alpha-quartz SiO$_{2}$, H$_{\mathrm{i}}$–H$_{\mathrm{i}}$ complex, charge -1, spin 1/2, about C2 symmetry, nucleus: O with 2 Si at 1.58 to 1.69 Å, 2.61 Å from the atom with the most spin, mean of 2 alike | HSE06 (remark: this charge is never the stable one) | smallest-magnitude principal value of the ¹⁷O hyperfine tensor -2.53 MHz | ¹⁷O A-tensor eigenvalue of intermediate magnitude -2.78 MHz | principal component of A(¹⁷O) with the largest absolute value -13.4 MHz | A$_{iso}$^core(¹⁷O) 2.70 MHz
baddeleyite-type HfO$_{2}$, Fe$_{\mathrm{i}}$, charge 0, spin 1, about C1 symmetry, nucleus: O with 3 Hf at 2.06 to 2.18 Å, 2.52 Å from the atom with the most spin | HSE06 | smallest-magnitude principal value of the ¹⁷O hyperfine tensor -8.19 MHz | ¹⁷O A-tensor eigenvalue of intermediate magnitude -8.32 MHz | principal component of A(¹⁷O) with the largest absolute value -15.7 MHz | A$_{iso}$^core(¹⁷O) 1.38 MHz
indium gallium zinc oxide InGaZnO$_{4}$ (space group #10), Zn$_{\mathrm{In}}$, Ga and Zn ordered in rows, charge +1, spin 1, on the In site with 6 O at a mean 2.19 Å, about Cs symmetry, nucleus: O with 2 Zn at 2.06 to 2.09 Å and 2 In at 2.19 to 2.24 Å, with the most spin, mean of 2 alike | HSE06 | smallest-magnitude principal value of the ¹⁷O hyperfine tensor 21.0 MHz | ¹⁷O A-tensor eigenvalue of intermediate magnitude 22.6 MHz | principal component of A(¹⁷O) with the largest absolute value -86.9 MHz | A$_{iso}$^core(¹⁷O) 32.4 MHz
β-Ga2O3 (space group C2/m), interstitial Ga, charge +2, spin 1/2, about Cs symmetry, nucleus: O with 3 Ga at 1.80 to 1.92 Å, 5.07 Å from the atom with the most spin, mean of 2 alike | HSE06 (remark: this charge is never the stable one) | smallest-magnitude principal value of the ¹⁷O hyperfine tensor -3.48 MHz | ¹⁷O A-tensor eigenvalue of intermediate magnitude -3.51 MHz | principal component of A(¹⁷O) with the largest absolute value -4.76 MHz | A$_{iso}$^core(¹⁷O) 0.19 MHz
sapphire (Al$_{2}$O$_{3}$), C$_{\mathrm{Al}}$–H$_{\mathrm{i}}$ complex, charge -1, spin 1/2, about C1 symmetry, nucleus: O with 1 C at 1.40 Å and 3 Al at 1.83 to 2.20 Å, 1.4 Å from the atom with the most spin | HSE06 (remark: this charge is never the stable one) | smallest-magnitude principal value of the ¹⁷O hyperfine tensor -5.68 MHz | ¹⁷O A-tensor eigenvalue of intermediate magnitude -8.07 MHz | principal component of A(¹⁷O) with the largest absolute value -52.7 MHz | A$_{iso}$^core(¹⁷O) 9.85 MHz
cubic Y2O3 (space group Ia-3), vacancy of Y, charge -2, spin 1/2, on the Y site with 6 O at a mean 2.28 Å, about C1 symmetry, nucleus: O with 4 Y at 2.27 to 2.37 Å, 2.76 Å from the atom with the most spin | HSE06 (remark: this charge is never the stable one) | smallest-magnitude principal value of the ¹⁷O hyperfine tensor 1.27 MHz | ¹⁷O A-tensor eigenvalue of intermediate magnitude 1.32 MHz | principal component of A(¹⁷O) with the largest absolute value -20.8 MHz | A$_{iso}$^core(¹⁷O) 6.11 MHz
Si$_{2}$N$_{2}$O (space group #36), H$_{\mathrm{i}}$–H$_{\mathrm{i}}$ complex, charge +1, spin 1/2, about C1 symmetry, nucleus: O with 2 Si at 1.62 to 1.63 Å, 2.22 Å from the atom with the most spin | HSE06 (remark: this charge is never the stable one) | smallest-magnitude principal value of the ¹⁷O hyperfine tensor -21.2 MHz | ¹⁷O A-tensor eigenvalue of intermediate magnitude -21.3 MHz | principal component of A(¹⁷O) with the largest absolute value -43.1 MHz | A$_{iso}$^core(¹⁷O) 5.34 MHz
wurtzite ZnO (space group P63mc), Sn on Zn's site next to a vacancy of Zn, charge +1, spin 1/2, about C1 symmetry, nucleus: O with 3 Zn at 2.00 to 2.01 Å, with the most spin | HSE06 | smallest-magnitude principal value of the ¹⁷O hyperfine tensor 71.6 MHz | ¹⁷O A-tensor eigenvalue of intermediate magnitude 71.6 MHz | principal component of A(¹⁷O) with the largest absolute value -307 MHz | A$_{iso}$^core(¹⁷O) 109 MHz
m-ZrO$_{2}$, N$_{\mathrm{i}}$, charge 0, spin 1/2, about C1 symmetry, nucleus: O with 1 N at 1.38 Å and 3 Zr at 2.18 to 2.35 Å, 1.38 Å from the atom with the most spin | HSE06 (remark: this charge is never the stable one) | smallest-magnitude principal value of the ¹⁷O hyperfine tensor 14.2 MHz | ¹⁷O A-tensor eigenvalue of intermediate magnitude 18.4 MHz | principal component of A(¹⁷O) with the largest absolute value -96.9 MHz | A$_{iso}$^core(¹⁷O) 30.5 MHz
hafnium zirconium oxide HfZrO$_{4}$ (space group #7), Ti$_{\mathrm{Hf}}$, polar orthorhombic phase, Hf and Zr in alternate (001) planes, charge +2, spin 1, about C1 symmetry, nucleus: O with 2 Zr at 2.19 to 2.31 Å, 1 Ti at 2.21 Å and 1 O at 2.49 Å, with the most spin | HSE06 (remark: a lower, rearranged state exists) | smallest-magnitude principal value of the ¹⁷O hyperfine tensor 38.4 MHz | ¹⁷O A-tensor eigenvalue of intermediate magnitude 40.3 MHz | principal component of A(¹⁷O) with the largest absolute value -150 MHz | A$_{iso}$^core(¹⁷O) 54.6 MHz